Calculations on Sn on Ga's site with added H near the interface of amorphous Al2O3 on β-Ga2O3(-201) (7.0 Å into the β-Ga2O3 from interface 1) with hybrid DFT (HSE06) (remark: one site in one model; its depth differs with its charge; not checked against measurements) yield a binding energy (positive if bound) relative to interstitial H 4.3 Å into the β-Ga2O3 (Fermi level at the VBM of β-Ga2O3) of -0.46 eV, a binding energy (positive if bound) relative to interstitial H 4.3 Å into the β-Ga2O3 (Fermi level at mid-gap of β-Ga2O3) of -0.46 eV and a binding energy (positive if bound) relative to interstitial H 4.3 Å into the β-Ga2O3 (Fermi level at the CBM of β-Ga2O3) of -0.46 eV.